Computed values

hydroxyl-terminated α-Al2O3(0001) at a bridging OH coverage of 15.3 nm⁻², surface O atom (bonded to H and 2 Al, and to O of the adsorbate; donating 2 H bonds to O; level with the adsorbate-free surface's top heavy atom) beside adsorbed atomic O, adsorption density 0.73 nm⁻² by r²SCAN on r²SCAN+rVV10 geometries → Bader charge of O (ground state) -1.01 e, Bader charge of O (with the core hole, counting its charge) -0.84 e
monoclinic HfO2, vacancy-F pair (V(Hf)–F(O)), q = -3, 3-fold coordinated O site, host O–Hf bond lengths 2.04–2.14 Å by DFT (r2SCAN) → Bader charge of O (one atom 2.3 Å from the defect's centre) -1.29 e, Bader charge of O (mean over 2 atoms 2.4 Å from the defect's centre) -1.21 e, Bader charge of Hf (one atom 2.7 Å from the defect's centre) 2.65 e, Bader charge of O (one atom 2.8 Å from the defect's centre) -1.30 e, Bader charge of O (one atom 3.0 Å from the defect's centre) -1.27 e, Bader charge of Hf (one atom 3.0 Å from the defect's centre) 2.65 e
amorphous SiO2 with 4.1 OH per nm², surface O atom (bonded to Si, and to Si of the adsorbate; 0.4 Å below the adsorbate-free surface's top heavy atom) beside the adsorbed product of the step O-SiH2I* + H2O → O-SiH2(OH)* + HI (earlier: SiH2I2 binds at O-H and loses I as HI), coverage 0.69 per nm² by r²SCAN on r²SCAN+rVV10 geometries (remark: one small patch, and a learned potential made the glass; the surface is metastable, as it has a lower form; the product may have lower forms) → Bader charge of O (ground state) -1.62 e, Bader charge of O (with the core hole, counting its charge) -0.90 e
monoclinic ZrO2 (No. 14), Ge replacing Zr (Ge(Zr)), charge 0, atom: O with 1 Ge at 1.86 Å and 2 Zr at 2.08 to 2.19 Å, 1.9 Å from the defect by DFT (r2SCAN) → Bader charge of O (ground state) -1.30 e, change in the Bader charge of O (from the perfect crystal) 0.00 e